Calculated properties

compound & space group & system & method & remark & result \\
\hline
orthorhombic MgAl$_2$Te$_4$ & Ama2, orthorhombic & - & LDA & - & m$_h$* (harmonic average over directions) 0.615 m_0 \\
SrNiTeO6 & P312 & - & revTPSS & - & m$_h$* (harmonic average over directions) 3.195 m_0 \\
tetragonal KLiCrO$_4$ & I$\bar{4}$, tetragonal & +2% equibiaxial strain in (001) & HSE03 & doubtful & m$_h$* (harmonic average over directions) 6.353 m_0 \\
tetragonal Li$_3$BiO$_4$ & I$\bar{4}$2m, tetragonal & - & r²SCAN & doubtful & m$_h$* (harmonic average over directions) 1.158 m_0 \\
orthorhombic ZnGeN$_2$ & Pna2$_1$, orthorhombic & uniaxial strain ε = +0.75% along [100] & r²SCAN & - & m$_h$* (harmonic average over directions) 0.485 m_0; ΔE vs. the undeformed cell 0.480 meV per atom; longitudinal stress in uniaxial tension (+) or compression (−) 2.079 GPa \\
hexagonal ZnSnSSe & P6$_3$mc, hexagonal & -1% equibiaxial strain in (0001) & r²SCAN+rVV10 & - & m$_h$* (harmonic average over directions) 0.595 m_0; ΔE vs. the undeformed cell 1.588 meV per atom; average in-plane stress (tensile positive) -0.923 GPa \\
orthorhombic Ba$_2$BiTaO$_6$ & Amm2, orthorhombic & - & rSCAN & doubtful & m$_h$* (harmonic average over directions) 0.286 m_0 \\
orthorhombic C$_2$H$_6$Cl$_5$SeTa & Cmc2$_1$, orthorhombic & at 2 GPa & rev-vdW-DF2 & - & m$_h$* (harmonic average over directions) 4.140 m_0 \\
Se3Te2 & Cc & - & vdW-DF-cx & - & m$_h$* (harmonic average over directions) 0.922 m_0 \\
tetragonal Rb$_2$TiWN$_4$ & I$\bar{4}$, tetragonal & +1% equibiaxial strain in (001) & GGA-PBEsol & - & m$_h$* (harmonic average over directions) 0.678 m_0; ΔE vs. the undeformed cell 1.024 meV per atom; average in-plane stress (tensile positive) 0.885 GPa \\
layered perovskite Sr$_2$Nb$_2$O$_7$ & Cmc2$_1$, orthorhombic & uniaxial strain ε = -1.6% along [001] & r²SCAN & - & m$_h$* (harmonic average over directions) 2.574 m_0; ΔE vs. the undeformed cell 1.874 meV per atom; longitudinal stress in uniaxial tension (+) or compression (−) -2.538 GPa \\
orthorhombic CH$_4$N$_2$Se & Pnma, orthorhombic & - & HSE06+D3 & doubtful & m$_h$* (harmonic average over directions) 1.304 m_0 \\